- hydroxylated wurtzite ZnO(0001), with 5.6 bridging OH per nm², C atom (in C9H21O3Ti; bonded to H, O and 2 C; C-O 1.43 Å, C-C 1.52 Å) of the adsorbed product of the step O-H* + Ti(OiPr)4 → O-Ti(OiPr)3* + iPrOH, coverage 0.92 per nm²: PBEsol ΔSCF on r²SCAN+rVV10 geometries (remark: not checked against measurements; the slab has an unscreened polarization field; the product may have lower forms) core-level C 1s binding-energy shift (relative to C bonded to H, O and 2 C in gaseous Ti(OiPr)4) -2.39 eV
- α-cristobalite SiO2(101) with 4.9 single silanols per nm², band of the O-H stretch of weakly hydrogen-bonded OH bonded to Si (the higher in wavenumber of 2 such; 2 modes per cell) at the reacting site before the step O-H* + InMe3 → O-InMe2* + CH4, 1.6 nm² cell: r²SCAN+rVV10 (remark: such values missed their lab check in r2SCAN+rVV10) harmonic vibrational frequency (intensity-weighted average) 3773 cm⁻¹, harmonic vibrational frequency upon H-to-D isotopic substitution 2747 cm⁻¹
- cyclo[CCCH2CH2CH(O)CCH2CH]* → cyclo[CCCH2CH2CH(O)CCHCH]* + H* on Ir(100): RPBE//rev-vdW-DF2 activation energy (E_a) relative to the adsorbed reactant state 0.63 eV
- C on O's site near the interface of amorphous HfO2 on amorphous InGaZnO4, 3.1 Å into the amorphous InGaZnO4 from interface 1: TASK (remark: one site in one model; one charge is only metastable; the glass itself may hold the carrier; includes a wider rearrangement of the stack; its depth differs with its charge; the same calculation in HSE06 missed its lab check) thermodynamic charge-state transition energy (+2/+1) measured from the valence band top of amorphous InGaZnO4 3.31 eV, thermodynamic charge-state transition energy (+2/-2) measured from the valence band top of amorphous InGaZnO4 2.61 eV
- rutile SnO2 (P42/mnm), In on Sn's site next to Nb on Sn's site, in its lowest form at each charge: HSEsol (remark: the supercell may bias an open shell's anisotropy; not checked against measurements) biaxial strain coefficient of the formation energy ((001) plane, tensile strain positive) in charge state +1, Fermi energy at the valence-band maximum -51 meV/%, strain derivative of the defect formation energy under uniaxial tension along [100], charge state +1, Fermi level at the VBM -10 meV/%
- transition state of the gas-phase oxidative addition WCp2 + H2S → WHCp2(SH), on the triplet surface: ωB97X-D3(BJ) length of the breaking S–H bond 1.81 Å, S–H Mayer BO (bond being broken) 0.33, forming W–S bond length 3.26 Å, Mayer bond order of the forming W-S bond 0.29, forming W–H bond length 1.79 Å, Mayer bond order of the forming W-H bond 0.59
- surface Si vacancy on Si-terminated WSi2(101) (C11b phase), unreconstructed, termination with the lowest surface energy: RPBE + transition-state theory with r²SCAN vibrations (remark: the same calculation in r2SCAN missed its lab check on pure metals' adatoms; this ideal face wouldn't be stable in equilibrium) log₁₀(D_⊥ / cm² s⁻¹) of the defect at 300 °C, perpendicular to [010] -13.0
- Si (Fd-3m), interstitial Pd at the 90° Shockley partial, Burgers vector 1/6⟨112⟩, line along ⟨110⟩, glide plane (111), core structure: glide set, with the double-period reconstruction, one defect per 15.4 Å of line: HSE06 on r²SCAN geometries (remark: not checked against measurements) equilibrium charge state q at the dislocation core for E_F = E_VBM + E_g/2 0.00 e, most stable charge state in the bulk with the Fermi level at mid-gap 0.00 e